Calculated properties

Task: estimate the DD-RSH-CAM result for Pb4Mg2Se5Te in P-3m1, #164.
Answer: computed band gap 0.75 eV

Task: estimate the hybrid DFT (HSE06) result for Pb2Zn2SeTe3 in P3m1.
Answer: computed band gap 1.06 eV

Task: estimate the DFT-LDA result for InAl2NSb2 in Cm, #8.
Answer: computed band gap 0.00 eV

Q: What does DFT-LDA give for CdI2-type HfTe2 (+0.75% shear strain between [1-100] and [11-20])?
A: The computed band gap is 0.00 eV.

Q: What does hybrid DFT (HSE06) give for Pb5Ge6C in Pm?
A: The computed band gap is 0.00 eV.

Q: What does LAK give for TiVCr2N4 in Pmmm (at 2 GPa)?
A: The computed band gap is 0.00 eV.

Task: estimate the DFT-LDA result for AuInSn in C2/m, #12.
Answer: computed band gap 0.00 eV

Q: What does HSE06@PBE give for Cs2Te3 in Cmc21, #36 (-1% uniaxial strain along [100])?
A: The computed band gap is 1.09 eV.